Relaxed structures from a DFT study of interstitial H near the interface of SiO2 on Si0.75Ge0.25(110) strained to Si

They can include metastable forms and reference structures, such as a clean host or a free molecule. Learned potentials proposed many of the starting structures, and made any amorphous part.

A periodic cell (Ge24H7O73Si128, charge -1), relaxed in r2SCAN:
232
Lattice="10.8886 0 0 0 11.5491 0 -0.1192 0.8476 31.2664" pbc="T T T"
Si 1.503 4.094 0.534
Si 1.491 0.327 0.61
Si 7.936 2.164 0.617
Si 7.968 6.081 0.62
Si 2.858 6.037 0.67
Si 1.462 7.903 0.651
Si 2.725 9.886 0.7
Si 6.632 0.219 0.842
Si 2.901 2.206 0.763
Si 6.684 4.137 0.826
Si 6.711 8.038 0.834
Si 8.074 9.938 0.8
Si 9.494 2.206 2.444
Si 0.02 4.124 2.448
Si 0.006 0.309 2.498
Si 9.495 6.029 2.455
Ge 0.016 7.956 2.568
Si 9.54 9.93 2.615
Si 4.026 6.049 2.703
Si 3.99 9.91 2.688
Si 5.351 0.253 2.774
Si 4.046 2.185 2.779
Ge 5.405 4.126 2.802
Ge 5.395 7.997 2.786
Si 1.24 0.276 4.535
Si 8.163 2.199 4.458
Si 1.285 4.164 4.484
Si 8.203 6.049 4.488
Si 6.785 0.295 4.612
Ge 2.617 2.205 4.641
Si 2.67 6.051 4.598
Si 1.301 7.949 4.608
Ge 2.648 9.908 4.633
Ge 8.186 9.909 4.598
Si 6.857 4.134 4.653
Si 6.824 7.951 4.665
Si 10.855 0.252 6.503
Ge 9.468 2.175 6.474
Ge -0.017 4.157 6.492
Si 4.081 6.049 6.503
Si 9.498 6.094 6.462
Si -0.023 7.986 6.549
Si 5.461 0.264 6.559
Ge 4.077 2.215 6.591
Si 5.473 4.151 6.553
Si 5.436 7.978 6.568
Si 4.082 9.905 6.565
Si 9.514 9.897 6.577
Ge 8.13 6.07 8.425
Ge 1.344 0.276 8.469
Si 6.793 0.274 8.491
Si 2.704 2.229 8.533
Si 8.13 2.197 8.466
Si 1.336 4.115 8.48
Si 6.778 4.111 8.492
Ge 2.72 6.059 8.475
Si 1.339 8.005 8.48
Si 6.753 8.014 8.523
Si 2.741 9.884 8.507
Si 8.151 9.907 8.497
Si 9.492 2.196 10.393
Si -0.007 4.096 10.414
Si 4.081 6.096 10.432
Ge 9.547 6.073 10.406
Si 0.022 8.032 10.439
Si 9.515 9.913 10.418
Si -0.026 11.83 10.441
Ge 5.41 11.825 10.449
Si 4.016 2.212 10.469
Ge 5.423 4.135 10.46
Si 5.435 7.998 10.48
Si 4.038 9.873 10.481
Si 8.138 2.202 12.325
Si 2.689 2.195 12.402
Si 1.331 4.111 12.354
Si 6.785 4.104 12.419
Ge 2.686 6.08 12.359
Ge 8.137 6.066 12.393
Si 1.318 8.037 12.415
Si 6.747 8.009 12.441
Si 2.72 9.918 12.44
Ge 8.168 9.915 12.395
Si 1.347 11.818 12.366
Si 6.775 11.847 12.411
Ge 9.541 2.21 14.244
Si 4.046 2.182 14.33
Si 5.423 4.082 14.337
Si 0.016 4.156 14.296
Ge 4.111 6.086 14.342
Si 9.553 6.075 14.303
Si 5.418 11.84 14.338
Si -0.022 8.005 14.361
Si 5.434 8.06 14.408
Si 4.02 9.94 14.44
Si 9.51 9.903 14.371
Ge 0.07 11.797 14.385
Si 1.457 4.105 16.16
Ge 8.11 6.058 16.192
Si 2.724 2.131 16.266
Ge 8.233 2.207 16.269
Si 6.764 4.098 16.256
Si 2.704 6.059 16.254
Si 8.129 9.942 16.273
Si 6.782 11.847 16.255
Ge 1.312 8.018 16.374
Si 6.752 8.034 16.373
Si 2.668 10.004 16.425
Si 1.216 11.875 16.492
Si 0.183 4.206 18.077
Si 9.532 5.971 18.069
Si 4.104 2.195 18.189
Si 9.66 2.336 18.206
Si 5.432 4.125 18.202
Si 4.037 6.005 18.165
Si 5.456 11.822 18.199
Si 5.337 7.934 18.323
Si 10.653 8.017 18.254
Si 9.38 10.017 18.252
Si 4.076 9.954 18.377
Si 10.717 11.859 18.801
O 8.562 2.838 19.345
O 1.379 11.479 19.328
H 3.225 2.206 19.397
O 8.581 5.577 19.369
O 1.066 4.35 19.488
O 3.134 6 19.548
O 8.318 9.96 19.535
O 6.338 4.195 19.592
O 6.39 11.772 19.563
O 6.085 7.65 19.793
Si 7.92 4.201 19.92
O 3.431 10.126 19.91
H 10.163 11.946 20.217
Si 1.94 5.355 20.414
Si 0.34 7.959 20.513
Si 2.004 10.608 20.538
Si 7.329 10.823 20.47
O 1.191 9.271 20.949
O 1.047 6.568 21.003
H 9.94 8.039 21.232
Si 6.064 8.164 21.315
O 6.518 9.717 21.341
O 8.214 4.172 21.489
O 8.021 11.826 21.534
O 2.534 4.532 21.667
O 2.038 11.475 21.905
O 4.593 8.12 22.01
O 6.984 7.211 22.283
O 3.127 2.12 22.607
O 4.979 4 22.596
Si 3.381 3.71 22.738
Si 8.728 4.601 22.933
Si 7.686 0.81 23.014
O 6.61 2.008 23.03
O 9.193 6.161 23.023
Si 2.115 0.973 23.128
O 9.978 3.701 23.399
Si 8.097 7.276 23.47
O 0.726 1.669 23.607
Si 6.103 3.417 23.619
Si 4.43 8.296 23.606
O 9.045 1.252 23.746
O 8.402 8.872 23.655
O 7.003 11.171 23.845
O 7.401 4.359 23.856
O 3.182 9.238 23.975
Si 10.222 2.275 24.133
O 4.123 6.831 24.246
O 5.796 8.911 24.242
O 2.95 4.078 24.272
Si 7.206 9.696 24.418
O 2.694 11.757 24.445
H 0.371 9.199 24.719
O 0.777 10.06 24.83
O 7.817 6.855 25.038
Si 2.379 10.25 24.952
O 5.354 3.282 25.063
Si 3.9 3.802 25.563
O 10.127 2.539 25.745
Si 3.608 6.684 25.774
O 2.004 6.949 25.86
O 7.568 9.875 25.988
O 10.287 7.171 26.112
O 9.085 4.891 26.32
Si 8.808 6.485 26.266
O 3.995 5.221 26.35
O 3.256 2.673 26.508
O 2.855 10.014 26.492
H 6.699 12.24 26.484
O 4.366 7.84 26.601
Si 9.469 3.438 26.92
Si 0.796 7.041 26.926
Si 6.765 10.873 26.997
O 5.288 10.289 27.195
Si 4.058 9.276 27.282
O 8.13 2.806 27.596
O 8.136 7.042 27.623
O 1.369 1.308 27.785
Si 2.646 2.281 27.936
O 0.851 5.767 27.893
O 1.012 8.31 27.89
O 10.48 3.572 28.184
O 7.472 10.867 28.454
O 9.859 12.031 28.542
O 2.172 3.635 28.7
O 9.682 9.429 28.708
O 3.735 1.489 28.84
Si 0.783 4.457 28.812
O 3.841 8.895 28.847
O 7.371 4.957 28.905
Si 7.454 3.358 28.965
Si 7.422 6.556 28.98
Si 0.533 12.13 28.956
O 5.932 2.837 29.053
O 5.918 7.158 29.072
Si 0.357 9.187 29.058
O 1.109 10.622 29.127
Si 8.931 10.813 29.092
Si 4.761 7.998 29.843
Si 4.803 2.069 29.905
O 8.308 2.917 30.285
O 8.316 6.982 30.278
O 0.657 1.341 30.383
O 0.539 4.851 30.363
O 0.476 8.518 30.523
O 3.782 6.983 30.645
O 8.87 10.91 30.699
O 5.52 0.911 30.774
H 3.551 10.751 30.827
O 4.002 3.061 30.903
O 5.511 9.009 30.855
H 5.591 5.035 30.975

A periodic cell (Ge24H7O73Si128, charge +1), relaxed in r2SCAN:
232
Lattice="10.8886 0 0 0 11.5491 0 -0.1192 0.8476 31.2664" pbc="T T T"
Si 1.511 4.105 0.54
Si 1.494 0.329 0.617
Si 7.935 2.165 0.63
Si 7.971 6.081 0.632
Si 2.864 6.046 0.67
Si 1.462 7.906 0.65
Si 2.726 9.887 0.701
Si 6.637 0.218 0.849
Si 2.901 2.209 0.768
Si 6.685 4.139 0.833
Si 6.719 8.04 0.844
Si 8.079 9.94 0.803
Si 0.006 0.306 2.504
Si 9.497 2.205 2.453
Si 0.021 4.123 2.452
Si 9.498 6.026 2.464
Ge 0.017 7.953 2.57
Si 9.544 9.927 2.617
Si 4.029 6.051 2.706
Si 3.989 9.907 2.689
Si 5.347 0.251 2.776
Si 4.046 2.184 2.783
Ge 5.402 4.125 2.805
Ge 5.395 7.997 2.791
Si 1.239 0.271 4.539
Si 8.16 2.194 4.462
Si 1.285 4.159 4.486
Si 8.199 6.043 4.49
Si 6.784 0.289 4.611
Ge 2.613 2.199 4.641
Si 2.667 6.046 4.598
Si 1.3 7.943 4.608
Ge 2.643 9.902 4.631
Ge 8.183 9.903 4.595
Si 6.855 4.129 4.654
Si 6.824 7.946 4.667
Si 10.847 0.242 6.505
Ge 9.464 2.167 6.479
Ge -0.023 4.147 6.49
Si 4.079 6.039 6.5
Si 9.495 6.085 6.462
Si 10.86 7.977 6.546
Si 5.455 0.255 6.553
Ge 4.074 2.205 6.586
Si 5.467 4.141 6.551
Si 5.431 7.969 6.566
Si 4.079 9.896 6.558
Si 9.509 9.887 6.575
Ge 8.119 6.057 8.418
Ge 1.341 0.263 8.466
Si 6.788 0.261 8.482
Si 2.698 2.215 8.526
Si 8.123 2.185 8.468
Si 1.331 4.101 8.476
Si 6.772 4.097 8.488
Ge 2.713 6.044 8.469
Si 1.335 7.991 8.473
Si 6.744 8.001 8.521
Si 2.734 9.87 8.496
Si 8.141 9.892 8.493
Si 9.485 2.181 10.399
Si -0.017 4.079 10.407
Si 4.072 6.077 10.427
Ge 9.54 6.056 10.392
Si 0.014 8.011 10.428
Si 9.51 9.892 10.409
Si -0.039 11.812 10.433
Ge 5.401 11.809 10.436
Si 4.007 2.195 10.46
Ge 5.412 4.117 10.453
Si 5.423 7.98 10.475
Si 4.03 9.857 10.466
Si 8.127 2.184 12.331
Si 2.673 2.18 12.39
Si 1.312 4.093 12.352
Si 6.778 4.087 12.408
Ge 8.132 6.045 12.377
Ge 2.67 6.055 12.35
Si 1.304 8.011 12.406
Si 6.738 7.981 12.431
Si 2.702 9.892 12.416
Ge 8.156 9.887 12.382
Si 1.337 11.798 12.355
Si 6.773 11.824 12.39
Si 4.053 2.162 14.296
Ge 9.517 2.211 14.272
Si 0.003 4.147 14.304
Si 5.419 4.064 14.323
Ge 4.087 6.054 14.335
Si 9.522 6.057 14.305
Ge 0.006 11.768 14.345
Si 5.414 11.815 14.306
Si -0.03 7.969 14.356
Si 5.42 8.018 14.393
Si 4.029 9.906 14.386
Si 9.479 9.851 14.373
Si 1.448 4.079 16.166
Ge 8.069 6.054 16.197
Si 6.741 11.808 16.242
Si 2.774 2.155 16.253
Ge 8.165 2.191 16.289
Si 6.721 4.1 16.272
Si 2.73 6.017 16.284
Si 8.076 9.897 16.263
Si 1.367 11.828 16.316
Ge 1.303 7.955 16.369
Si 6.679 8.014 16.394
Si 2.717 9.898 16.381
Si 9.523 5.931 18.036
Si 9.725 2.264 18.122
Si 0.188 4.19 18.097
Si 4.088 2.162 18.211
Si 5.415 4.087 18.231
Si 4.03 5.988 18.233
Si 9.412 9.947 18.169
Si 0.007 11.753 18.248
Si 5.433 11.786 18.183
Si 10.675 7.959 18.274
Si 5.296 7.942 18.382
Si 3.997 9.959 18.391
H 3.174 2.151 19.393
O 8.619 5.433 19.353
O 1.019 4.33 19.526
O 6.461 11.762 19.483
O 8.672 2.644 19.56
O 6.395 4.011 19.593
O 3.077 5.99 19.574
O 8.558 10.137 19.578
O 0.857 11.573 19.642
O 6.133 7.703 19.807
O 3.134 10.271 19.773
Si 7.923 4.166 20.011
H 8.48 1.918 20.208
Si 7.424 10.889 20.436
Si 1.9 5.337 20.458
Si 0.28 7.927 20.561
Si 1.787 10.648 20.607
O 0.996 6.542 21.042
O 1.087 9.254 21.027
H 9.841 7.975 21.202
Si 6.13 8.229 21.335
O 6.665 9.767 21.305
O 8.07 12.045 21.412
O 8.258 4.117 21.549
O 2.516 4.51 21.684
O 4.651 8.254 22.001
O 1.986 11.485 21.96
O 7.02 7.253 22.292
O 3.154 2.113 22.6
O 4.98 4.022 22.596
Si 3.385 3.706 22.758
Si 7.731 0.889 22.979
O 6.64 2.064 23.018
Si 8.747 4.628 23.005
O 9.202 6.184 23.012
Si 2.13 0.999 23.172
O 10.002 3.745 23.46
Si 8.128 7.31 23.497
O 0.758 1.729 23.637
Si 6.098 3.453 23.639
Si 4.468 8.367 23.614
O 9.094 1.297 23.701
O 8.454 8.9 23.659
O 7.073 11.18 23.692
O 7.391 4.406 23.873
O 3.227 9.307 23.985
Si 10.255 2.31 24.18
O 4.15 6.889 24.215
O 5.853 8.965 24.229
O 2.95 4.074 24.28
Si 7.26 9.753 24.395
O 2.716 11.794 24.478
O 0.8 10.109 24.811
H 0.355 9.267 24.933
O 7.85 6.88 25.05
Si 2.398 10.283 24.983
O 5.349 3.286 25.067
Si 3.9 3.821 25.582
O 10.122 2.535 25.78
Si 3.632 6.725 25.751
O 2.029 6.988 25.847
O 7.613 10.009 25.945
O 10.313 7.175 26.115
O 9.095 4.897 26.316
O 4.02 5.26 26.319
Si 8.835 6.495 26.289
H 6.664 0.765 26.491
O 3.258 2.703 26.53
O 2.862 10.026 26.516
O 4.4 7.873 26.574
Si 0.827 7.048 26.929
Si 9.471 3.453 26.953
Si 6.77 10.943 26.991
O 5.313 10.307 27.159
Si 4.086 9.295 27.285
O 8.132 2.817 27.612
O 8.159 7.053 27.638
O 1.377 1.319 27.791
O 0.901 5.76 27.872
O 1.018 8.316 27.897
Si 2.653 2.288 27.959
O 10.487 3.598 28.205
O 7.48 10.908 28.44
O 9.867 12.048 28.546
O 2.182 3.636 28.732
O 9.683 9.446 28.699
O 3.747 1.489 28.845
Si 0.802 4.474 28.825
O 3.873 8.906 28.842
O 7.387 4.965 28.912
Si 7.456 3.367 28.985
Si 7.436 6.564 28.995
Si 0.54 12.138 28.963
O 5.934 2.85 29.066
O 5.932 7.164 29.074
Si 0.355 9.197 29.062
O 1.113 10.629 29.129
Si 8.935 10.831 29.09
Si 4.776 8.003 29.849
Si 4.811 2.071 29.916
O 8.312 2.922 30.3
O 8.327 6.989 30.293
O 0.662 1.347 30.391
O 0.55 4.886 30.368
O 0.469 8.527 30.526
O 3.787 6.994 30.644
O 8.865 10.915 30.697
O 5.531 0.91 30.778
H 3.557 10.751 30.832
O 4.008 3.057 30.917
O 5.522 9.013 30.863
H 5.591 5.036 30.982

A periodic cell (Ge24H7O73Si128, charge +1), relaxed in r2SCAN:
232
Lattice="10.8886 0 0 0 11.5491 0 -0.1192 0.8476 31.2664" pbc="T T T"
Si 1.514 4.104 0.55
Si 1.496 0.328 0.617
Si 7.936 2.164 0.633
Si 7.972 6.082 0.633
Si 2.867 6.043 0.68
Si 1.468 7.905 0.651
Si 2.729 9.887 0.699
Si 2.902 2.208 0.772
Si 6.687 4.139 0.835
Si 6.719 8.04 0.842
Si 8.079 9.94 0.806
Si 6.636 0.219 0.85
Si 0.008 0.307 2.504
Si 9.5 2.206 2.453
Si 0.022 4.124 2.456
Si 9.5 6.029 2.464
Ge 0.019 7.955 2.569
Si 9.545 9.929 2.619
Si 4.034 6.053 2.712
Si 3.992 9.909 2.689
Si 5.35 0.251 2.779
Si 4.049 2.185 2.786
Ge 5.405 4.127 2.807
Ge 5.399 8 2.792
Si 1.242 0.274 4.539
Si 8.163 2.197 4.46
Si 1.289 4.162 4.487
Si 8.202 6.047 4.491
Si 6.788 0.292 4.612
Ge 2.615 2.202 4.642
Si 2.67 6.05 4.6
Si 1.302 7.947 4.607
Ge 2.646 9.905 4.629
Ge 8.187 9.907 4.598
Si 6.859 4.132 4.654
Si 6.828 7.95 4.668
Si 10.851 0.248 6.505
Ge 9.469 2.172 6.473
Si 5.47 4.146 6.55
Ge -0.019 4.152 6.49
Si 4.083 6.045 6.499
Si 9.499 6.09 6.461
Si -0.026 7.982 6.546
Si 5.458 0.26 6.554
Ge 4.077 2.21 6.587
Si 5.435 7.974 6.565
Si 4.083 9.901 6.554
Si 9.514 9.892 6.576
Ge 8.122 6.063 8.417
Ge 1.347 0.27 8.467
Si 6.791 0.268 8.483
Si 2.703 2.223 8.527
Si 8.126 2.192 8.459
Si 1.336 4.109 8.474
Si 6.775 4.103 8.487
Ge 2.718 6.052 8.466
Si 1.339 7.997 8.471
Si 6.75 8.008 8.519
Si 2.738 9.876 8.491
Si 8.145 9.9 8.493
Si 9.49 2.19 10.383
Si -0.012 4.088 10.403
Si 4.078 6.086 10.423
Ge 9.543 6.063 10.39
Si 0.016 8.019 10.424
Si 9.515 9.902 10.409
Si -0.035 11.822 10.433
Ge 5.405 11.817 10.438
Si 4.012 2.203 10.463
Ge 5.417 4.125 10.453
Si 5.43 7.988 10.473
Si 4.037 9.864 10.457
Si 8.133 2.193 12.309
Si 1.317 4.104 12.348
Ge 2.674 6.066 12.343
Si 2.678 2.191 12.394
Si 6.783 4.096 12.408
Ge 8.137 6.053 12.378
Si 1.305 8.02 12.4
Si 6.748 7.993 12.429
Si 2.705 9.9 12.402
Ge 8.163 9.901 12.382
Si 1.345 11.808 12.356
Si 6.777 11.836 12.393
Ge 9.521 2.223 14.242
Si 4.059 2.174 14.302
Si 5.423 4.078 14.326
Si 0.008 4.157 14.297
Ge 4.098 6.07 14.32
Si 9.523 6.065 14.308
Si -0.03 7.978 14.349
Ge 0.009 11.781 14.347
Si 5.419 11.826 14.314
Si 5.428 8.032 14.387
Si 4.037 9.919 14.362
Si 9.483 9.862 14.376
Ge 8.169 2.202 16.237
Si 1.459 4.104 16.155
Ge 8.072 6.061 16.203
Si 2.795 2.184 16.271
Si 6.72 4.107 16.274
Si 2.741 6.033 16.263
Si 2.724 9.905 16.35
Si 8.07 9.905 16.261
Si 1.395 11.849 16.321
Si 6.744 11.823 16.256
Ge 1.312 7.964 16.354
Si 6.675 8.02 16.397
Si 9.628 2.373 18.133
Si 0.193 4.208 18.069
Si 9.508 5.943 18.061
Si 10.764 11.834 18.12
Si 4.118 2.184 18.231
Si 4.022 5.989 18.218
Si 9.399 9.938 18.176
Si 5.458 11.802 18.222
Si 5.443 4.116 18.26
Si 10.684 7.965 18.254
Si 4 9.979 18.346
Si 5.279 7.942 18.385
H 3.187 2.163 19.403
O 8.633 2.752 19.39
O 8.608 5.507 19.378
O 1.02 4.312 19.513
O 6.453 11.729 19.536
O 6.392 4.11 19.618
O 3.063 5.99 19.558
O 8.57 10.127 19.59
O 3.009 10.336 19.666
O 6.101 7.687 19.809
O 0.726 11.676 19.771
Si 7.971 4.131 19.958
H 0.371 0.79 20.384
Si 1.895 5.324 20.443
Si 0.25 7.895 20.541
Si 7.442 10.871 20.479
Si 1.796 10.598 20.667
O 0.989 6.531 21.03
O 1.049 9.243 21.033
H 9.819 7.956 21.189
Si 6.113 8.202 21.339
O 6.663 9.727 21.31
O 8.302 4.114 21.511
O 8.114 11.911 21.518
O 2.507 4.5 21.674
O 4.624 8.252 21.997
O 1.941 11.499 21.968
O 6.982 7.222 22.309
O 3.123 2.104 22.596
O 4.97 3.997 22.578
Si 3.379 3.701 22.75
Si 7.718 0.852 23.016
O 6.626 2.033 23.004
Si 8.744 4.616 22.964
O 9.192 6.18 23.01
Si 2.112 1.01 23.21
O 9.993 3.742 23.472
Si 8.105 7.287 23.5
O 0.723 1.712 23.634
Si 6.1 3.43 23.612
Si 4.447 8.355 23.612
O 8.419 8.882 23.662
O 9.06 1.294 23.771
O 7.385 4.391 23.836
O 7.032 11.18 23.782
O 3.202 9.303 23.969
Si 10.226 2.314 24.202
O 4.121 6.879 24.21
O 5.823 8.946 24.242
O 2.946 4.06 24.274
Si 7.233 9.729 24.421
O 2.704 11.781 24.488
O 0.787 10.104 24.816
O 5.35 3.277 25.047
H 0.324 9.279 24.98
Si 2.385 10.265 24.991
O 7.834 6.859 25.056
Si 3.906 3.808 25.572
O 10.144 2.542 25.803
Si 3.622 6.711 25.752
O 2.02 6.974 25.853
O 7.594 9.941 25.979
O 10.304 7.173 26.114
O 9.093 4.893 26.331
O 4.019 5.246 26.312
Si 8.826 6.489 26.291
H 6.683 0.727 26.495
O 3.263 2.692 26.523
O 2.857 10.008 26.517
O 4.394 7.859 26.573
Si 0.816 7.043 26.931
Si 9.472 3.452 26.969
Si 6.77 10.91 27.007
O 5.301 10.298 27.182
Si 4.081 9.277 27.292
O 8.131 2.81 27.618
O 8.156 7.052 27.641
O 1.376 1.318 27.79
O 0.883 5.761 27.881
O 1.013 8.316 27.89
Si 2.653 2.288 27.955
O 10.48 3.595 28.227
O 7.477 10.89 28.458
O 9.867 12.042 28.547
O 2.182 3.639 28.721
O 9.686 9.44 28.708
O 3.745 1.49 28.847
Si 0.801 4.473 28.832
O 3.86 8.884 28.847
O 7.39 4.962 28.917
Si 7.455 3.363 28.988
Si 7.437 6.56 28.998
Si 0.54 12.136 28.962
O 5.931 2.851 29.068
O 5.93 7.157 29.079
Si 0.359 9.194 29.063
O 1.115 10.627 29.127
Si 8.938 10.825 29.099
Si 4.808 2.072 29.918
Si 4.774 7.992 29.854
O 8.31 2.916 30.304
O 8.328 6.989 30.295
O 0.664 1.346 30.39
O 0.558 4.884 30.376
O 0.481 8.521 30.524
O 3.791 6.982 30.655
O 8.875 10.916 30.706
O 5.528 0.912 30.781
H 3.559 10.752 30.829
O 4.004 3.059 30.917
O 5.519 9.009 30.863
H 5.594 5.034 30.984

A periodic cell (Ge24H7O73Si128, net moment 1 μB), relaxed in r2SCAN:
232
Lattice="10.8886 0 0 0 11.5491 0 -0.1192 0.8476 31.2664" pbc="T T T"
Si 1.508 4.092 0.539
Si 1.49 0.32 0.612
Si 7.929 2.158 0.628
Si 7.963 6.073 0.616
Si 2.86 6.037 0.67
Si 1.46 7.897 0.651
Si 2.722 9.879 0.703
Si 2.9 2.198 0.769
Si 6.677 4.131 0.829
Si 6.711 8.032 0.833
Si 8.076 9.931 0.799
Si 6.633 0.209 0.852
Si -0.001 0.3 2.5
Si 9.489 2.199 2.452
Si 0.015 4.117 2.451
Si 9.488 6.019 2.456
Ge 0.009 7.945 2.568
Si 9.536 9.92 2.617
Si 4.022 6.043 2.707
Si 3.983 9.9 2.692
Si 5.343 0.243 2.78
Si 4.04 2.176 2.787
Ge 5.397 4.119 2.805
Ge 5.391 7.989 2.785
Si 1.228 0.266 4.539
Si 8.151 2.189 4.463
Si 1.275 4.155 4.489
Si 8.191 6.038 4.489
Si 6.775 0.285 4.618
Ge 2.604 2.194 4.644
Si 2.659 6.041 4.601
Si 1.289 7.938 4.61
Ge 2.635 9.896 4.634
Ge 8.175 9.898 4.598
Si 6.846 4.124 4.658
Si 6.813 7.94 4.667
Si 10.838 0.24 6.507
Ge 9.453 2.165 6.48
Ge 10.856 4.145 6.494
Si 4.066 6.037 6.509
Si 9.483 6.082 6.465
Si 5.443 0.252 6.56
Ge 4.061 2.203 6.593
Si 5.456 4.139 6.557
Si 5.42 7.966 6.568
Si 10.85 7.973 6.551
Si 4.066 9.893 6.565
Si 9.498 9.884 6.579
Ge 8.107 6.056 8.424
Ge 1.325 0.262 8.473
Si 6.773 0.26 8.492
Si 2.685 2.215 8.535
Si 8.108 2.184 8.47
Si 1.316 4.101 8.485
Si 6.757 4.097 8.498
Ge 2.7 6.044 8.482
Si 1.319 7.99 8.483
Si 6.73 7.999 8.525
Si 2.72 9.869 8.505
Si 8.129 9.892 8.497
Si 9.465 2.183 10.401
Si -0.033 4.081 10.416
Si 4.054 6.079 10.446
Ge 9.52 6.056 10.404
Si -0.006 8.012 10.438
Si 9.489 9.895 10.418
Ge 5.386 11.809 10.448
Si 10.833 11.815 10.44
Si 3.994 2.197 10.471
Ge 5.399 4.12 10.468
Si 5.408 7.981 10.481
Si 4.014 9.857 10.477
Si 8.104 2.189 12.334
Si 2.662 2.184 12.401
Si 1.296 4.093 12.361
Si 6.756 4.094 12.432
Ge 2.651 6.059 12.374
Ge 8.111 6.05 12.393
Si 1.28 8.013 12.417
Si 6.713 7.984 12.443
Si 2.682 9.891 12.427
Ge 8.134 9.892 12.392
Si 1.325 11.803 12.361
Si 6.749 11.829 12.412
Si 4.029 2.173 14.321
Ge 9.494 2.217 14.279
Si -0.015 4.149 14.307
Si 9.51 6.057 14.313
Ge -0.003 11.783 14.347
Si 5.373 11.813 14.324
Si 5.392 4.079 14.352
Ge 4.048 6.062 14.381
Si -0.053 7.978 14.369
Si 5.399 8.02 14.409
Si 3.995 9.904 14.408
Si 9.47 9.87 14.371
Ge 8.075 2.188 16.231
Si 1.387 4.084 16.193
Ge 8.093 6.035 16.223
Si 2.738 2.172 16.273
Si 6.687 4.113 16.308
Si 2.672 6.025 16.333
Si 8.072 9.914 16.255
Si 1.322 11.85 16.335
Si 6.702 11.801 16.261
Ge 1.269 7.974 16.39
Si 6.72 8.01 16.371
Si 2.678 9.922 16.406
Si 9.506 5.928 18.113
Si 4.064 2.18 18.231
Si 0.247 4.216 18.202
Si 4.033 6.054 18.25
Si 9.38 9.98 18.178
Si 5.415 11.805 18.226
Si 5.369 4.126 18.279
Si 5.341 7.965 18.331
Si 10.643 7.983 18.292
Si -0.028 11.796 18.278
Si 4.015 9.952 18.388
Si 10.056 2.338 19.081
O 8.459 2.805 19.163
H 3.138 2.142 19.403
O 1.335 4.535 19.405
O 8.506 5.54 19.374
O 0.992 11.453 19.53
O 8.478 10.108 19.555
O 6.39 11.743 19.555
O 6.291 4.137 19.66
O 3.26 6.222 19.705
O 6.129 7.7 19.777
O 3.222 10.162 19.833
Si 7.884 4.138 19.91
H 10.553 2.259 20.488
Si 2.052 5.488 20.487
Si 7.39 10.868 20.47
Si 0.282 7.953 20.577
Si 1.851 10.604 20.594
O 1.034 6.594 21.07
O 1.097 9.261 21.074
H 9.845 7.987 21.221
Si 6.115 8.187 21.313
O 6.631 9.723 21.325
O 8.332 4.039 21.444
O 8.075 11.907 21.502
O 2.588 4.605 21.713
O 2.02 11.493 21.921
O 4.639 8.186 21.996
O 7.006 7.202 22.267
O 3.115 2.145 22.57
O 5.005 3.988 22.603
Si 3.406 3.723 22.759
Si 8.772 4.566 22.896
Si 7.723 0.822 23.013
O 6.613 1.986 23.048
O 9.206 6.134 22.952
Si 2.132 0.995 23.142
O 10.022 3.709 23.427
Si 8.128 7.246 23.452
O 0.749 1.674 23.643
Si 6.126 3.407 23.626
Si 4.468 8.318 23.602
O 8.45 8.838 23.645
O 9.069 1.272 23.752
O 7.429 4.35 23.794
O 7.07 11.138 23.791
O 3.236 9.275 23.974
Si 10.249 2.283 24.166
O 4.135 6.849 24.22
O 5.851 8.899 24.233
O 2.982 4.06 24.295
Si 7.263 9.678 24.405
O 2.75 11.786 24.439
H 0.395 9.248 24.791
O 0.82 10.108 24.792
O 7.855 6.815 25.013
Si 2.421 10.28 24.95
O 5.396 3.297 25.078
Si 3.939 3.807 25.586
O 10.142 2.528 25.774
Si 3.626 6.697 25.756
O 2.021 6.951 25.851
O 7.615 9.881 25.972
O 10.302 7.153 26.113
O 9.093 4.873 26.33
O 4.029 5.242 26.342
Si 8.825 6.465 26.266
O 3.3 2.682 26.536
O 2.874 10.031 26.492
H 6.731 12.237 26.452
O 4.385 7.856 26.575
Si 9.478 3.427 26.946
Si 0.816 7.03 26.923
Si 6.796 10.874 26.977
O 5.32 10.287 27.165
Si 4.082 9.285 27.271
O 8.138 2.793 27.614
O 8.135 7.03 27.612
O 1.384 1.309 27.782
O 0.879 5.754 27.886
O 1.022 8.303 27.884
Si 2.662 2.277 27.951
O 10.488 3.57 28.207
O 7.487 10.871 28.439
O 9.873 12.028 28.542
O 2.185 3.628 28.717
O 9.692 9.426 28.706
Si 0.798 4.455 28.82
O 3.862 8.9 28.833
O 3.739 1.473 28.858
O 7.372 4.948 28.907
Si 7.456 3.349 28.977
Si 7.424 6.548 28.975
Si 0.547 12.125 28.952
O 5.934 2.827 29.066
O 5.92 7.15 29.068
Si 0.367 9.183 29.053
O 1.121 10.617 29.122
Si 8.942 10.812 29.089
Si 4.766 7.996 29.837
Si 4.808 2.057 29.919
O 8.308 2.913 30.3
O 8.315 6.976 30.275
O 0.666 1.334 30.382
O 0.55 4.86 30.368
O 0.483 8.513 30.518
O 3.779 6.991 30.641
O 8.868 10.907 30.697
O 5.524 0.897 30.785
H 3.552 10.74 30.834
O 4.008 3.048 30.919
O 5.515 9.005 30.852
H 5.581 5.027 30.98
